Computed values

DD-PBE0 on HSE06 geometries run on 4H-SiC, P_Si-F_C, 4H polytype, charge +1, spin 1/2, on the hexagonal site of Si and the quasi-cubic site of C, about C1 symmetry, nucleus: Si with 4 C at 1.88 to 1.91 Å, 3.09 Å from the atom with the most spin (remark: the isotropic part lacks core polarization) finished: isotropic ²⁹Si hyperfine coupling a = -20.2 MHz, axial ²⁹Si hyperfine coupling b (A∥ = a + 2b) = -2.30 MHz
DD-PBE0 on HSE06 geometries run on α-quartz SiO2 in No. 154, H_i, charge 0, spin 1/2, about C2 symmetry, nucleus: Si with 4 O at 1.61 Å, 2.81 Å from the atom with the most spin, mean of 2 alike (remark: this charge is never the stable one; the isotropic part lacks core polarization) finished: isotropic ²⁹Si hyperfine coupling a = 1.53 MHz, axial ²⁹Si hyperfine coupling b (A∥ = a + 2b) = -0.65 MHz
DD-PBE0 on HSE06 geometries run on Si, Au_Si-Al_Si, charge -1, spin 1/2, about Cs symmetry, nucleus: Si with 4 Si at 2.35 to 2.37 Å, 2.36 Å from the atom with the most spin, mean of 2 alike (remark: the isotropic part lacks core polarization) finished: isotropic ²⁹Si hyperfine coupling a = -13.4 MHz, axial ²⁹Si hyperfine coupling b (A∥ = a + 2b) = -3.69 MHz
PBEsol on HSE06 geometries run on beta-Si3N4, P_N, charge -1, spin 1/2, on the N site with 3 Si at a mean 1.74 Å, about C1 symmetry, nucleus: Si with 4 N at 1.72 to 1.80 Å and 1 Si at 2.45 Å, 2.45 Å from the atom with the most spin (remark: this charge is never the stable one; the isotropic part lacks core polarization) finished: isotropic ²⁹Si hyperfine coupling a = -40.1 MHz, axial ²⁹Si hyperfine coupling b (A∥ = a + 2b) = -16.6 MHz